Crystal & System & Method & Remark & out-of-plane polar cation–anion displacement in cation layer 1 [Å] & out-of-plane polar cation–anion displacement in cation layer 2 [Å] & out-of-plane polar cation–anion displacement in cation layer 3 [Å] & out-of-plane polar cation–anion displacement in cation layer 4 [Å] & out-of-plane polar cation–anion displacement in cation layer 5 [Å] & out-of-plane polar cation–anion displacement in cation layer 6 [Å] \\
\hline
a shorted capacitor of wurtzite Al0.67Sc0.33N (0001) between Ti-ended TiN(111) electrodes & 8 cation planes thick, ordered alloy with zigzag chains of the rarer cation, rock-salt TiN strained to fit the film, abrupt single-domain model, with Nb in place of the metal of the electrode's first plane at its top interface, polarized toward the top interface, planes counted from the interface that the polarization points away from & r²SCAN+rVV10 & not checked against measurements; the electrode is strained by up to 5.6% & 0.63 & 0.52 & 0.53 & 0.54 & 0.53 & 0.53 \\